Compound & Space group & System & Method & Remark & Result \\
\hline
TaVCN & P-6 & - & DFT (r2SCAN) & - & volume per atom 10.7 Å³/atom \\
Co$_2$Ni$_2$Cu & R3m & +1.5% biaxial strain in the (0001) plane, other dimensions held & EAM (force field) & - & strain energy per atom 5.838 meV atom⁻¹; average in-plane normal stress (+ tensile, − compressive) 5.321 GPa \\
Th$_2$Sn$_3$Bi$_3$ & R-3m & -3% uniaxial strain along [0001] & DFT (PBEsol) & doubtful & D(E) averaged from about 0.2 eV below to about 0.2 eV above E$_F$ 0.640 states/eV per atom; strain energy per atom 7.553 meV atom⁻¹ \\
NaLi$_2$F$_3$ & Immm & - & DFT (PBE) & doubtful & minimum optical phonon frequency ω$_{min}$ at the Γ point (imaginary modes negative) -89.33 cm-1 \\